Simulation summary

According to r2SCAN+rVV10, the reaction C4H9S* + H2O → BuSH + OH* at a full inhibitor layer of butanethiol (bound by BuSH + OH* → C4H9S* + H2O; 2.7 per nm²) on amorphous TiO₂ surface with an OH density of 4.1 nm⁻² (slab cell with a surface area of 1.46 nm²) (remark: one patch of a glass that a learned potential made) has a length of the new O-Ti bond in the product of 1.81 Å.